Computed values

Q: What does HSE06 on r²SCAN geometries give for a Zn atom (neighbours O at 1.91, 1.93, 1.97 and 2.09 Å; nearest metal Ga at 3.06 Å; 4.44 Å from the defect) at an O vacancy holding one H (charge 0; as H on metal; the missing O was bonded to 2 Ga and 1 Zn; nearest metals Ga at 1.9 Å, Zn at 2.5 Å, Ga at 2.9 Å, Ga at 3.0 Å and In at 3.6 Å) in amorphous InGaZnO4 (a-InGaZnO4) (remark: a learned potential made the glass; this form is never the stable one in HSE06)?
A: The s-orbital spin population in the atom's PAW sphere is 0.002 electrons, the on-site p spin magnetisation within the PAW radius is 0.002 electrons and the spin-up minus spin-down d occupation in the atom's PAW sphere is 0.001 electrons.